Calculated properties

VNiGa (I4mm), neutral V-on-Ni antisite, 27-atom cell
functional: r2SCAN
remark: doubtful
mean outward displacement of first-shell atoms from the defect site: 0.031 Å
largest displacement of a host atom: 0.039 Å

Tl₂CO₃ (No. 12), neutral Tl monovacancy (V(Tl)) (4-fold site), 36-atom cell
functional: r2SCAN
mean outward displacement of first-shell atoms from the defect site: -0.006 Å
largest displacement of a host atom: 0.326 Å

MnPt14Pd (P4/mmm), neutral Mn-on-Pt antisite (site 3 of 5), 32-atom cell
functional: PBEsol
mean outward displacement of first-shell atoms from the defect site: -0.031 Å
largest displacement of a host atom: 0.054 Å

In₈P₇Sb (No. 160), neutral Sb on the P site (Sb(P)) (site 6 of 7), 48-atom cell
functional: r2SCAN
mean outward displacement of first-shell atoms from the defect site: 0.195 Å
largest displacement of a host atom: 0.292 Å